First-principles data

crystal	symmetry	system	functional	remark	result
C14 HfAl2	P63/mmc	(10-10) surface, 4.5 Å film	PET-OMat-S (machine-learned potential)	-	surface energy σ 1.59 J m⁻²
HfZrGe$_2$O$_8$	I$\bar{4}$m2	neutral Ge-site vacancy ($\mathrm{V_{Ge}}$) (site 2 of 2), 36 atoms/cell	DFT (PBEsol)	-	net magnetic moment of the simulation cell (spin only) 4 μB; maximum atom-resolved spin moment 0.692 μB
Al$_7$As$_4$Sb$_3$	R3m	Si replacing Al ($\mathrm{Si_{Al}}$) (site 6 of 7), 1 of 21 replaced	DFT (PBE)	doubtful	net magnetic moment of the simulation cell (spin only) 0.369 μB; maximum atom-resolved spin moment 0.082 μB
alpha-titanium	-	substitutional Zr ($\mathrm{Zr_{Ti}}$), 1 of 36 replaced	DFT (PBE)	-	substitutional energy 0.22 eV